DFT results

We ran r²SCAN on Ba2AuScO6 (Fm-3m) and found that its CBM effective mass is 0.62 m0. We ran r²SCAN+rVV10 on rhombohedral K₃S₈TiY₃ (#166) and found that its CBM effective mass is 2.00 m0. We ran r²SCAN on Ti2Pt2GeSi (Pm) and found that its CBM effective mass is 0.66 m0. When MnInCr2O6 (P1) is calculated with r²SCAN+U, the CBM effective mass is 5.90 m0. When triclinic C₁₂H₁₃N₃O₄S (#2) is calculated with r²SCAN+rVV10, the CBM effective mass is 8.00 m0. When AlMo4S8 (F-43m) is calculated with r²SCAN, the CBM effective mass is 11.00 m0. We ran r²SCAN on monoclinic As₂BrO₁₀Y₅ (#12) and found that its CBM effective mass is 1.50 m0. We ran r²SCAN on La2GeTaN5 (Cmc21) and found that its CBM effective mass is 0.49 m0. We ran r²SCAN on monoclinic Ag₃Li₂O₆Pu (#12) and found that its CBM effective mass is 2.00 m0. We ran r²SCAN on Ba3MgGe2O8 (P-3) and found that its CBM effective mass is 0.42 m0. We ran r²SCAN+rVV10 on monoclinic AuC₃NH₅Cl (#11) and found that its CBM effective mass is 2.90 m0. We ran r²SCAN on Ra2NpN3 (Cmme) and found that its CBM effective mass is 2.50 m0.